Calculated properties

1. Na2LiBiO4 (space group P2/c): r2SCAN+rVV10 bulk modulus 77 GPa